At the r2SCAN+rVV10 level, the Ag1 Au3 Pt2(010) surface [Cmcm, no. 63] shows a work function of 5.56 eV.
According to r2SCAN+rVV10, the F20 O4 Si1 Te4(231) surface [I-4, no. 82] has a surface energy of 0.09 J m⁻².
At the r²SCAN level, Al3 La1 O9 Y2 [Pnma, no. 62] shows a K0 of 201 GPa.
At the r2SCAN+D4 level, Au1 Bi5 Pt3 Te3 [P3m1, no. 156] shows a G-modulus of 20 GPa and a tensile modulus of 52 GPa.
At the HSE level, GaTi2VO8 [Pc] shows a computed energy gap of 3.01 eV.
According to HSE, Bi2 Ca1 O4 [P4_2/mbc, no. 135] has a computed direct band gap of 3.75 eV.
At the r2SCAN+rVV10 level, the Dy1 Na1 O2(100) surface [I4_1/amd, no. 141] (against: CdTe) (remark: 4f levels left out) shows an ionisation potential from a semi-local functional of 4.89 eV and a CBM depth below vacuum (semi-local functional) of 0.01 eV.
At the r2SCAN+rVV10 level, the (120) surface of Hf2Pt2SnGe [Pmn21] shows a surface energy of 1.63 J m⁻².
According to r²SCAN, Pt7 W1 [Fm-3m, no. 225] has a D_calc of 21.03 g/cm³, an E_hull (compound itself excluded from the hull) of 160 meV atom⁻¹, a crystal binding energy relative to isolated atoms of 6.03 eV/atom and a Fermi-level density of states of 1.32 per eV per atom.
According to r²SCAN, P2 Sn1 Zn1 [Cm, no. 8] has a G-modulus of 43 GPa and a tensile modulus of 107 GPa.
According to HSE, half-Heusler ScRhTe has a computed direct band gap of 1.07 eV and a computed band gap in the presence of spin-orbit coupling of 0.98 eV.
At the r²SCAN level, the (103) surface of FePd3 [P4/mmm] shows a surface energy of 1.72 J m⁻².
According to r²SCAN, Cs1 O6 Ti3 [Cmcm, no. 63] has a D_calc of 3.75 g/cm³, an E_hull (compound itself excluded from the hull) of 30 meV atom⁻¹ and a crystal binding energy relative to isolated atoms of 6.27 eV/atom.
At the GGA-PBEsol level, a dilute As solute in WSi2 [C2/m] shows an As solution enthalpy of 0.88 eV, an E_sol(As) at the solubility limit of 0.93 eV, a relaxation volume of the As solute of 3.2 Å³ and a heat of solution at saturation minus that from the element of 0.05 eV.
According to r2SCAN+rVV10, Ga12 La13 [Immm, no. 71] (nonmagnetic calculation) has a volume of 30.1 A^3/atom.
At the r²SCAN level, Ca5 Na1 Nb6 O19 [C2, no. 5] shows a D_calc of 4.45 g/cm³, an E_hull (compound itself excluded from the hull) of 34 meV atom⁻¹, a crystal binding energy relative to isolated atoms of 6.42 eV/atom and a Fermi-level density of states of 0.15 per eV per atom.
According to a fit to the RPA's screening (on r2SCAN's bands), H7 P2 Si2 [P-1, no. 2] has an inverse screening radius of 1.14 Å⁻¹.
According to r²SCAN, Co1 Mn3 Sc2 [C2/m, no. 12] has a heat of formation of -0.16 eV/atom.
According to r²SCAN, Al1 P1 Se4 Si1 Zn2 [C222, no. 21] has a net magnetization of 0.00 μB/atom.
At the r²SCAN level, LuO(OH) [Pnma] shows a G-modulus of 48 GPa and a tensile modulus of 124 GPa.
Experiment gives Ni3 P1 (schreibersite, I-4) a bulk modulus of 195 GPa (298 K, isothermal, 3rd-order Birch-Murnaghan fit, powder and single-crystal data combined, synchrotron XRD compression). At the r2SCAN+rVV10 level, Ni3 P1 [Pnma, no. 62] shows a K0 of 223 GPa.
According to r2SCAN+rVV10, ordered InSb0.5As0.5 [P-4m2, no. 115] has a crystal elongation from the Wulff construction of 1, a flatness of the Wulff construction of 1, a relative area of the most exposed facet family in the Wulff construction of 64 %, a surface energy weighted by Wulff facet area fractions of 0.60 J m⁻², an energy of formation for a particle 5 nanometres in size of -0.106 eV/atom and a Wulff crystal sphericity of 0.92.
According to HSE, As2 In1 O6 [P6_3, no. 173] has a heat of formation of -1.38 eV/atom.
According to r²SCAN, Mn3Fe2Ge2Si [Cm] has a D_calc of 6.84 g/cm³, an E_hull (compound itself excluded from the hull) of 121 meV atom⁻¹, a crystal binding energy relative to isolated atoms of 4.04 eV/atom and a Fermi-level density of states of 0.49 per eV per atom.